DFT results

Task: estimate the transition-state theory on HSE06-D3(BJ)//r2SCAN+rVV10 result for the reaction O-H* + Ru(PhEt)(Et-chd) → O-Ru(PhEt)(Et-chd·H)* (Ru(PhEt)(Et-chd) = (1-ethyl-1,4-cyclohexadiene)(ethylbenzene)ruthenium) at a full inhibitor layer of (dimethylamino)trimethylsilane (bound by SiMe3(NMe2) + H* → SiC3H9* + C2H7N; 2.8 per nm²), less one molecule per cell, on a-SiO2 with a surface OH coverage of 4.1 per nm² (supercell area 1.45 nm², p_gas = 10 Pa) (remark: not checked against measurements; an unconfirmed saddle; one patch of a glass that a learned potential made; the product can fall back, so it assumes a further step that takes 1 s; the slab has a lower form; with estimated vibrations).
Answer: log10 of the net turnover frequency in s⁻¹ at 150 °C, neglecting competing reactions -17.7, log10 of the net turnover frequency in s⁻¹ at 250 °C, neglecting competing reactions -17.4 and log10 of the net turnover frequency in s⁻¹ at 350 °C, neglecting competing reactions -17.3